Within DFT-LDA, ZrO$_{2}$:Ce (Pca2₁, Ce on 12.5% of cation sites) (unstressed, one Zr$_{28}$Ce$_{4}$O$_{64}$ special quasi-random structure, single-domain, long axis labelled 1, positive 3 along the polarization relative to the fluorite parent phase) (remark: not checked against measurements) is found to have an elastic modulus C44 of 80 GPa, an elastic modulus C55 of 81 GPa and an elastic modulus C66 of 114 GPa.
lanthanum-substituted ZrO$_{2}$ in the ferroelectric o-phase (Pca21) with a cation doping level of 6.25%, a compensating vacancy concentration of 1.56% of O sites and sequential dopant filling of adjacent (001) cation layers (fully relaxed (zero stress), Zr$_{30}$La$_{2}$O$_{63}$ supercell, single ferroelectric domain, Voigt axes 1 ∥ long lattice vector and 3 ∥ P counted from fluorite) was studied in r2SCAN meta-GGA (remark: not checked against measurements), where its elastic modulus C44 equals 77 GPa, its elastic modulus C55 equals 74 GPa and its elastic modulus C66 equals 105 GPa.
Within DFT (PBEsol), Pca2₁ ZrO$_{2}$ with 6.25% Yb on cation sites, compensated by vacancies on 1.56% of O sites (unstressed, one Zr$_{30}$Yb$_{2}$O$_{63}$ special quasi-random structure, single-domain, long axis labelled 1, positive 3 along the polarization relative to the fluorite parent phase) (remark: not checked against measurements) is found to have an elastic modulus C44 of 76 GPa, an elastic modulus C55 of 74 GPa and an elastic modulus C66 of 107 GPa.
Within r2SCAN meta-GGA, Pca2₁ Hf$_{0.5}$Zr$_{0.5}$O$_{2}$ with 6.25% La on cation sites, compensated by vacancies on 1.56% of O sites ((111)-oriented film, ε = -1% (biaxial), one Hf$_{15}$Zr$_{15}$La$_{2}$O$_{63}$ special quasirandom structure, monodomain, x1 along the long cell axis, x3 along P referenced to fluorite) (remark: not checked against measurements) is found to have an elastic modulus C44 of 87 GPa, an elastic modulus C55 of 76 GPa and an elastic modulus C66 of 111 GPa.
Within HSE06 hybrid DFT, Hf$_{0.5}$Zr$_{0.5}$O$_{2}$:Sn (Pca2₁, Sn on 6.25% of cation sites) (unstressed, one Hf$_{15}$Zr$_{15}$Sn$_{2}$O$_{64}$ special quasi-random structure, single-domain, long axis labelled 1, positive 3 along the polarization relative to the fluorite parent phase) (remark: not checked against measurements) is found to have an elastic modulus C44 of 93 GPa, an elastic modulus C55 of 75 GPa and an elastic modulus C66 of 123 GPa.
polar orthorhombic (Pca21) Hf0.5Zr0.5O2 with Fe on 18.8% of the cation sites and compensating vacancies on 4.69% of the O sites (stress-free, one quasi-random Hf13Zr13Fe6O61 cell, single domain, axis 1 the long one and 3 along the polarization as counted from fluorite) was studied in HSE06 hybrid DFT (remark: not checked against measurements; an electronic state is unsure), where its elastic modulus C44 equals 69 GPa, its elastic modulus C55 equals 61 GPa and its elastic modulus C66 equals 88 GPa.
Within DFT (PBEsol), polar orthorhombic (Pca21) Hf0.5Zr0.5O2 with Ba on 3.12% of the cation sites and compensating vacancies on 1.56% of the O sites ((111) film at 0% biaxial strain, one quasi-random Zr16Hf15BaO63 cell, single domain, axis 1 the long one and 3 along the polarization as counted from fluorite) (remark: not checked against measurements) is found to have an elastic modulus C44 of 83 GPa, an elastic modulus C55 of 81 GPa and an elastic modulus C66 of 113 GPa.
Within DFT-LDA, polar orthorhombic (Pca21) HfO$_{2}$ with Lu on 3.12% of the cation sites and Nb on 3.12% of the cation sites (unstressed, one Hf$_{30}$LuNbO$_{64}$ special quasi-random structure, single-domain, long axis labelled 1, positive 3 along the polarization relative to the fluorite parent phase) (remark: not checked against measurements) is found to have an elastic modulus C44 of 95 GPa, an elastic modulus C55 of 101 GPa and an elastic modulus C66 of 143 GPa.
Within r2SCAN+rVV10, polar orthorhombic (Pca21) ZrO2 with Bi on 6.25% of the cation sites and compensating vacancies on 1.56% of the O sites (stress-free, one quasi-random Zr30Bi2O63 cell, single domain, axis 1 the long one and 3 along the polarization as counted from fluorite) (remark: not checked against measurements) is found to have an elastic modulus C44 of 83 GPa, an elastic modulus C55 of 80 GPa and an elastic modulus C66 of 110 GPa.
polar orthorhombic (Pca21) ZrO2 with Sn on 6.25% of the cation sites and uncompensated vacancies on 1.56% of the O sites (stress-free, one quasi-random Zr30Sn2O63 cell, single domain, axis 1 the long one and 3 along the polarization as counted from fluorite) was studied in r2SCAN+rVV10 (remark: not checked against measurements), where its elastic modulus C44 equals 82 GPa, its elastic modulus C55 equals 79 GPa and its elastic modulus C66 equals 113 GPa.
Within DFT (PBEsol), o-HfO$_{2}$ (Pca2₁, polar) with 1.56% of O sites vacant and uncompensated (Hf$_{32}$O$_{63}$ cell, single-domain (111) film at -2% equibiaxial strain, index 1 for the long axis and 3 for the direction of polarization with respect to fluorite) (remark: not checked against measurements) is found to have an elastic modulus C44 of 94 GPa, an elastic modulus C55 of 102 GPa and an elastic modulus C66 of 144 GPa.
Within DFT (PBEsol), Pca2₁ HfO$_{2}$ with 6.25% Gd on cation sites, compensated by vacancies on 1.56% of O sites ((001)-oriented film, ε = -2% (biaxial), one Hf$_{30}$Gd$_{2}$O$_{63}$ special quasirandom structure, monodomain, x1 along the long cell axis, x3 along P referenced to fluorite) (remark: not checked against measurements) is found to have an elastic modulus C44 of 88 GPa, an elastic modulus C55 of 89 GPa and an elastic modulus C66 of 132 GPa.
Pca2₁ HfO$_{2}$ with 3.12% Ba on cation sites, compensated by vacancies on 1.56% of O sites ((111)-oriented film, ε = -3% (biaxial), one Hf$_{31}$BaO$_{63}$ special quasirandom structure, monodomain, x1 along the long cell axis, x3 along P referenced to fluorite) was studied in r2SCAN+rVV10 (remark: not checked against measurements), where its elastic modulus C44 equals 98 GPa, its elastic modulus C55 equals 105 GPa and its elastic modulus C66 equals 139 GPa.
Within DFT (PBEsol), polar orthorhombic (Pca21) ZrO$_{2}$ with La on 6.25% of the cation sites and Ta on 6.25% of the cation sites ((001)-oriented film, ε = 0% (biaxial), one Zr$_{28}$La$_{2}$Ta$_{2}$O$_{64}$ special quasirandom structure, monodomain, x1 along the long cell axis, x3 along P referenced to fluorite) (remark: not checked against measurements) is found to have an elastic modulus C44 of 77 GPa, an elastic modulus C55 of 75 GPa and an elastic modulus C66 of 110 GPa.
Within DFT (PBEsol), polar orthorhombic (Pca21) ZrO2 with Ge on 12.5% of the cation sites, with the dopants clustered on neighbouring sites (stress-free, Zr28Ge4O64 cell, single domain, axis 1 the long one and 3 along the polarization as counted from fluorite) (remark: not checked against measurements) is found to have an elastic modulus C44 of 77 GPa, an elastic modulus C55 of 46 GPa and an elastic modulus C66 of 96 GPa.
Within r2SCAN meta-GGA, Pca2₁ HfO$_{2}$ with 6.25% Sc on cation sites, compensated by vacancies on 1.56% of O sites ((111)-oriented film, ε = 0% (biaxial), one Hf$_{30}$Sc$_{2}$O$_{63}$ special quasirandom structure, monodomain, x1 along the long cell axis, x3 along P referenced to fluorite) (remark: not checked against measurements) is found to have an elastic modulus C44 of 90 GPa, an elastic modulus C55 of 86 GPa and an elastic modulus C66 of 125 GPa.
Within r2SCAN+rVV10, Hf$_{0.5}$Zr$_{0.5}$O$_{2}$ in space group Pca2₁ (No. 29) ((111)-oriented film, ε = +3% (biaxial), one Hf$_{16}$Zr$_{16}$O$_{64}$ special quasirandom structure, monodomain, x1 along the long cell axis, x3 along P referenced to fluorite) (remark: not checked against measurements) is found to have an elastic modulus C44 of 80 GPa, an elastic modulus C55 of 51 GPa and an elastic modulus C66 of 100 GPa.
Pca2₁ HfO$_{2}$ with 6.25% Eu on cation sites, compensated by vacancies on 1.56% of O sites (unstressed, one Hf$_{30}$Eu$_{2}$O$_{63}$ special quasi-random structure, single-domain, long axis labelled 1, positive 3 along the polarization relative to the fluorite parent phase) was studied in HSE06 hybrid DFT (remark: not checked against measurements), where its elastic modulus C44 equals 92 GPa, its elastic modulus C55 equals 78 GPa and its elastic modulus C66 equals 118 GPa.
polar orthorhombic (Pca21) HfO2 with Sr on 3.12% of the cation sites and compensating vacancies on 1.56% of the O sites ((001) film at +2% biaxial strain, one quasi-random Hf31SrO63 cell, single domain, axis 1 the long one and 3 along the polarization as counted from fluorite) was studied in r2SCAN+rVV10 (remark: not checked against measurements), where its elastic modulus C44 equals 87 GPa, its elastic modulus C55 equals 69 GPa and its elastic modulus C66 equals 105 GPa.
polar orthorhombic (Pca21) ZrO2 with Ge on 6.25% of the cation sites, with the dopants filling adjacent cation planes in turn, normal to the polar phase's c axis (stress-free, Zr30Ge2O64 cell, single domain, axis 1 the long one and 3 along the polarization as counted from fluorite) was studied in DFT (PBEsol) (remark: not checked against measurements), where its elastic modulus C44 equals 70 GPa, its elastic modulus C55 equals 61 GPa and its elastic modulus C66 equals 99 GPa.
Within DFT-LDA, Pca2₁ Hf$_{0.5}$Zr$_{0.5}$O$_{2}$ with 18.8% Cr on cation sites, compensated by vacancies on 4.69% of O sites (unstressed, one Hf$_{13}$Zr$_{13}$Cr$_{6}$O$_{61}$ special quasi-random structure, single-domain, long axis labelled 1, positive 3 along the polarization relative to the fluorite parent phase) (remark: not checked against measurements) is found to have an elastic modulus C44 of 78 GPa, an elastic modulus C55 of 56 GPa and an elastic modulus C66 of 88 GPa.
Within DFT (PBEsol), polar orthorhombic (Pca21) ZrO2 with B on 6.25% of the cation sites and compensating vacancies on 1.56% of the O sites (stress-free, one quasi-random Zr30B2O63 cell, single domain, axis 1 the long one and 3 along the polarization as counted from fluorite) (remark: not checked against measurements) is found to have an elastic modulus C44 of 67 GPa, an elastic modulus C55 of 72 GPa and an elastic modulus C66 of 102 GPa.
Within DFT-LDA, polar orthorhombic (Pca21) HfO$_{2}$ with La on 3.12% of the cation sites and Ta on 3.12% of the cation sites (unstressed, one Hf$_{30}$LaTaO$_{64}$ special quasi-random structure, single-domain, long axis labelled 1, positive 3 along the polarization relative to the fluorite parent phase) (remark: not checked against measurements) is found to have an elastic modulus C44 of 94 GPa, an elastic modulus C55 of 98 GPa and an elastic modulus C66 of 138 GPa.
Within r2SCAN+rVV10, ZrO$_{2}$:Ce (Pca2₁, Ce on 6.25% of cation sites) ((001)-oriented film, ε = +3% (biaxial), one Zr$_{30}$Ce$_{2}$O$_{64}$ special quasirandom structure, monodomain, x1 along the long cell axis, x3 along P referenced to fluorite) (remark: not checked against measurements) is found to have an elastic modulus C44 of 76 GPa, an elastic modulus C55 of 47 GPa and an elastic modulus C66 of 78 GPa.
Pca2₁ Hf$_{0.5}$Zr$_{0.5}$O$_{2}$ with 6.25% Er on cation sites, compensated by vacancies on 1.56% of O sites ((001)-oriented film, ε = 0% (biaxial), one Hf$_{15}$Zr$_{15}$Er$_{2}$O$_{63}$ special quasirandom structure, monodomain, x1 along the long cell axis, x3 along P referenced to fluorite) was studied in DFT-LDA (remark: not checked against measurements), where its elastic modulus C44 equals 85 GPa, its elastic modulus C55 equals 86 GPa and its elastic modulus C66 equals 122 GPa.
Within DFT-LDA, polar orthorhombic (Pca21) ZrO2 with Ta on 12.5% of the cation sites and compensating vacancies on 3.12% of the cation sites (stress-free, one quasi-random Zr27Ta4O64 cell, single domain, axis 1 the long one and 3 along the polarization as counted from fluorite) (remark: not checked against measurements) is found to have an elastic modulus C44 of 77 GPa, an elastic modulus C55 of 88 GPa and an elastic modulus C66 of 123 GPa.
Within HSE06 hybrid DFT, Pca2_1 ZrO$_{2}$:(Al,Gd) with 3.12% Al and 3.12% Gd on the cation sublattice and 1.56% charge-compensating V_O on the O sublattice (unstressed, one Zr$_{30}$AlGdO$_{63}$ special quasi-random structure, single-domain, long axis labelled 1, positive 3 along the polarization relative to the fluorite parent phase) (remark: not checked against measurements) is found to have an elastic modulus C44 of 79 GPa, an elastic modulus C55 of 62 GPa and an elastic modulus C66 of 103 GPa.
polar orthorhombic (Pca21) HfO$_{2}$ with In on 6.25% of the cation sites and Ta on 6.25% of the cation sites (unstressed, one Hf$_{28}$In$_{2}$Ta$_{2}$O$_{64}$ special quasi-random structure, single-domain, long axis labelled 1, positive 3 along the polarization relative to the fluorite parent phase) was studied in HSE06 hybrid DFT (remark: not checked against measurements), where its elastic modulus C44 equals 97 GPa, its elastic modulus C55 equals 86 GPa and its elastic modulus C66 equals 129 GPa.
polar orthorhombic (Pca21) Hf0.5Zr0.5O2 with Ca on 3.12% of the cation sites and compensating vacancies on 1.56% of the O sites ((111) film at +3% biaxial strain, one quasi-random Zr16Hf15CaO63 cell, single domain, axis 1 the long one and 3 along the polarization as counted from fluorite) was studied in r2SCAN+rVV10 (remark: not checked against measurements), where its elastic modulus C44 equals 71 GPa, its elastic modulus C55 equals 44 GPa and its elastic modulus C66 equals 84 GPa.
Within r2SCAN+rVV10, polar o-ZrO$_{2}$ (Pca2_1) with a cation sublattice that is 12.5% Nb and 3.12% vacant, the vacancies compensating the Nb (unstressed, one Zr$_{27}$Nb$_{4}$O$_{64}$ special quasi-random structure, single-domain, long axis labelled 1, positive 3 along the polarization relative to the fluorite parent phase) (remark: not checked against measurements) is found to have an elastic modulus C44 of 73 GPa, an elastic modulus C55 of 79 GPa and an elastic modulus C66 of 115 GPa.
polar orthorhombic (Pca21) Hf0.5Zr0.5O2 with Y on 12.5% of the cation sites and compensating vacancies on 3.12% of the O sites ((111) film at +2% biaxial strain, one quasi-random Hf14Zr14Y4O62 cell, single domain, axis 1 the long one and 3 along the polarization as counted from fluorite) was studied in r2SCAN+rVV10 (remark: not checked against measurements; the polar phase is strongly distorted), where its elastic modulus C44 equals 68 GPa, its elastic modulus C55 equals 51 GPa and its elastic modulus C66 equals 76 GPa.
Within DFT-LDA, Pca2₁ HfO$_{2}$ with 6.25% Ca on cation sites, compensated by vacancies on 3.12% of O sites (unstressed, one Hf$_{30}$Ca$_{2}$O$_{62}$ special quasi-random structure, single-domain, long axis labelled 1, positive 3 along the polarization relative to the fluorite parent phase) (remark: not checked against measurements) is found to have an elastic modulus C44 of 87 GPa, an elastic modulus C55 of 84 GPa and an elastic modulus C66 of 117 GPa.